Ba₂OS (Pmn2₁) was studied in r2SCAN+rVV10, where its high-frequency edge of the phonon DOS equals 356 cm-1, its highest zone-centre LO frequency equals 356 cm-1, its arithmetic mean of the phonon frequencies equals 153 cm-1, its ΘD from the first moment of the phonon DOS equals 293 K, its maximum phonon gap equals 11 cm-1 and its zero-point energy equals 28.4 meV/atom. V₂Se₉ (C2/c) was studied in r2SCAN+rVV10, where its high-frequency edge of the phonon DOS equals 345 cm-1, its arithmetic mean of the phonon frequencies equals 169 cm-1, its ΘD from the first moment of the phonon DOS equals 324 K, its maximum phonon gap equals 75 cm-1, its zero-point energy equals 31.4 meV/atom and its specific heat capacity at constant volume cV (T = 298 K) equals 0.315 J g⁻¹ K⁻¹. Within r²SCAN, ZrGa₂ (Cmmm) is found to have a high-frequency edge of the phonon DOS of 261 cm-1, an arithmetic mean of the phonon frequencies of 158 cm-1, a ΘD from the first moment of the phonon DOS of 303 K, a maximum phonon gap of 0 cm-1, a zero-point energy of 29.3 meV/atom and a specific heat capacity at constant volume cV (T = 298 K) of 0.308 J g⁻¹ K⁻¹. YCuS2 (P2/m) was studied in r²SCAN, where its high-frequency edge of the phonon DOS equals 351 cm-1, its arithmetic mean of the phonon frequencies equals 188 cm-1, its ΘD from the first moment of the phonon DOS equals 362 K, its maximum phonon gap equals 13 cm-1, its zero-point energy equals 35.0 meV/atom and its specific heat capacity at constant volume cV (T = 298 K) equals 0.425 J g⁻¹ K⁻¹. Within r²SCAN, Ca₅N₂S₂ (C2/m) is found to have a high-frequency edge of the phonon DOS of 500 cm-1, a highest zone-centre LO frequency of 498 cm-1, an arithmetic mean of the phonon frequencies of 237 cm-1, a ΘD from the first moment of the phonon DOS of 455 K, a maximum phonon gap of 0 cm-1 and a zero-point energy of 44.1 meV/atom. Pt₃Si (Pnma) was studied in r²SCAN, where its high-frequency edge of the phonon DOS equals 412 cm-1, its arithmetic mean of the phonon frequencies equals 157 cm-1, its ΘD from the first moment of the phonon DOS equals 301 K, its maximum phonon gap equals 110 cm-1, its zero-point energy equals 29.2 meV/atom and its specific heat capacity at constant volume cV (T = 298 K) equals 0.152 J g⁻¹ K⁻¹. Within r²SCAN, Nb₂Co₂AlSb (I4̄2d) is found to have a high-frequency edge of the phonon DOS of 360 cm-1, an arithmetic mean of the phonon frequencies of 223 cm-1, a ΘD from the first moment of the phonon DOS of 427 K, a maximum phonon gap of 0 cm-1, a zero-point energy of 41.4 meV/atom and a specific heat capacity at constant volume cV (T = 298 K) of 0.298 J g⁻¹ K⁻¹. MgCuSn (F-43m) was studied in r²SCAN, where its high-frequency edge of the phonon DOS equals 245 cm-1, its arithmetic mean of the phonon frequencies equals 158 cm-1, its ΘD from the first moment of the phonon DOS equals 304 K, its maximum phonon gap equals 54 cm-1, its zero-point energy equals 29.5 meV/atom and its specific heat capacity at constant volume cV (T = 298 K) equals 0.343 J g⁻¹ K⁻¹. Within r2SCAN+rVV10, BaGeAs₂ (I4̄2d) is found to have a high-frequency edge of the phonon DOS of 285 cm-1, a highest zone-centre LO frequency of 285 cm-1, an arithmetic mean of the phonon frequencies of 136 cm-1, a ΘD from the first moment of the phonon DOS of 260 K, a maximum phonon gap of 19 cm-1 and a zero-point energy of 25.2 meV/atom. Within r2SCAN+U, CoMnWO₆ (P3̄1c) is found to have a high-frequency edge of the phonon DOS of 807 cm-1, an arithmetic mean of the phonon frequencies of 397 cm-1, a ΘD from the first moment of the phonon DOS of 761 K, a maximum phonon gap of 79 cm-1, a zero-point energy of 73.8 meV/atom and a specific heat capacity at constant volume cV (T = 298 K) of 0.414 J g⁻¹ K⁻¹. Within r2SCAN+U, NiCoAsO₆ (P3̄1c) (remark: has imaginary modes; may be too low, without LO-TO splitting) is found to have a high-frequency edge of the phonon DOS of 710 cm-1. CuGeS₃ (P2₁/m) was studied in r2SCAN+rVV10, where its high-frequency edge of the phonon DOS equals 450 cm-1, its arithmetic mean of the phonon frequencies equals 219 cm-1, its ΘD from the first moment of the phonon DOS equals 421 K, its maximum phonon gap equals 20 cm-1, its zero-point energy equals 40.8 meV/atom and its specific heat capacity at constant volume cV (T = 298 K) equals 0.479 J g⁻¹ K⁻¹. Within r2SCAN+rVV10, CaBi₂Se₄ (R3̄m) is found to have a high-frequency edge of the phonon DOS of 256 cm-1, a highest zone-centre LO frequency of 256 cm-1, an arithmetic mean of the phonon frequencies of 117 cm-1, a ΘD from the first moment of the phonon DOS of 225 K, a maximum phonon gap of 0 cm-1 and a zero-point energy of 21.8 meV/atom. Within r²SCAN, MnPd₄ (I4/m) is found to have a high-frequency edge of the phonon DOS of 218 cm-1, an arithmetic mean of the phonon frequencies of 144 cm-1, a ΘD from the first moment of the phonon DOS of 276 K, a maximum phonon gap of 0 cm-1, a zero-point energy of 26.8 meV/atom and a specific heat capacity at constant volume cV (T = 298 K) of 0.248 J g⁻¹ K⁻¹. Within r2SCAN+U, MgMnV(PO₄)₂F₂ (P1̄) is found to have a high-frequency edge of the phonon DOS of 1180 cm-1, a highest zone-centre LO frequency of 1180 cm-1, an arithmetic mean of the phonon frequencies of 454 cm-1, a ΘD from the first moment of the phonon DOS of 872 K, a maximum phonon gap of 196 cm-1 and a zero-point energy of 84.5 meV/atom. Within r²SCAN, CuAu-ordered copper aluminum disulfide is found to have a high-frequency edge of the phonon DOS of 506 cm-1, a highest zone-centre LO frequency of 503 cm-1, an arithmetic mean of the phonon frequencies of 252 cm-1, a ΘD from the first moment of the phonon DOS of 483 K, a maximum phonon gap of 49 cm-1 and a zero-point energy of 46.8 meV/atom.